Sn5Ge2Si5 (P1), substitutional Tl on the Sn site (site 1 of 5), on 1 of 10 sublattice sites by revTPSS -> calculated gap between filled and empty levels 0.000 eV
magnesium molybdate (Cmcm), neutral Mo-site vacancy, cell size N_atoms = 36 by GGA-PBEsol -> calculated gap between filled and empty levels 0.458 eV